{"compound": "monoclinic Pd₂Ni₂Zr₂HfAs₄", "space_group": "No. 6", "method": "r2SCAN", "volume per atom [Å3/atom]": 17.1}
{"compound": "CsGaSnTe3", "space_group": "Cmcm", "method": "r2SCAN+rVV10", "volume per atom [Å3/atom]": 36.7}
{"compound": "TaNbCAs", "space_group": "P-6m2", "method": "r2SCAN", "volume per atom [Å3/atom]": 14.3}
{"compound": "tetragonal Sn₃GaBa", "space_group": "No. 107", "method": "r2SCAN", "volume per atom [Å3/atom]": 29.6}
{"compound": "SrPt2Ga4", "space_group": "Pnma", "method": "r2SCAN", "volume per atom [Å3/atom]": 18.3}
{"compound": "LiSr2RhO6", "space_group": "Fm-3m", "method": "r2SCAN", "volume per atom [Å3/atom]": 12.0}
{"compound": "Nb3RuIr2", "space_group": "Cmmm", "method": "r2SCAN", "volume per atom [Å3/atom]": 15.8}
{"compound": "orthorhombic ZnRh₂Sr₂", "space_group": "No. 71", "method": "r2SCAN", "volume per atom [Å3/atom]": 22.4}
{"compound": "RbCdSbBr6", "space_group": "P312", "method": "r2SCAN+rVV10", "volume per atom [Å3/atom]": 36.4}
{"compound": "Lu3Au3Sb4", "space_group": "I-43d", "method": "r2SCAN", "volume per atom [Å3/atom]": 23.5}
{"compound": "SrCaMg2F8", "space_group": "I-4", "method": "r2SCAN", "volume per atom [Å3/atom]": 13.3}
{"compound": "monoclinic Cu₂La₄N", "space_group": "No. 12", "method": "r2SCAN", "volume per atom [Å3/atom]": 25.0}